DFT results

Sc₄CN (space group P2/m, No. 10), neutral N interstitial, 24-atom host supercell by vdW-DF2 → DOS within ~0.4 eV of E_F 0.775 states/eV per atom
ScPdCuSn (space group F4̄3m, No. 216), neutral Pd on the Cu site, 32-atom host supercell by HSE06 → DOS within ~0.4 eV of E_F 0.272 states/eV per atom